Formula  Case  Functional  Remark  Result
unmodified aluminum (111)  ordered monolayer of the phosphonic acid C6H7O3P (R-PO(OH)2 → RPO3* + H2, R = phenyl)  rev-vdW-DF2  this kind of calculation missed its lab check; at one density or more, the molecules pull a cation off the surface, and may etch it  packing density with the lowest energy per molecule (out of 3.63, 4.15 and 4.84) 4.84 molecules/nm²
unmodified rhodium (111)  ordered monolayer of the thiol C12H10S (R-SH → RS* + ½ H2, R = biphenyl-4-yl)  rev-vdW-DF2  this kind of calculation missed its lab check  packing density with the lowest energy per molecule (out of 3.22, 4.02 and 4.6) 3.22 molecules/nm²
unmodified silver (111)  ordered monolayer of the alkyne C20H38 (R-C≡CH → RCC* + ½ H2, R = octadecyl)  r2SCAN+rVV10 on rev-vdW-DF2 geometries  this kind of calculation missed its lab check  packing density with the lowest energy per molecule (out of 3.97, 4.63 and 5.56) 4.63 molecules/nm²
unmodified platinum (111)  ordered monolayer of the thiol C11H25NS (R-SH → RS* + ½ H2, R = 11-aminoundecyl)  BEEF-vdW on rev-vdW-DF2 geometries  this kind of calculation missed its lab check  packing density with the lowest energy per molecule (out of 3.75, 4.28 and 5) 3.75 molecules/nm²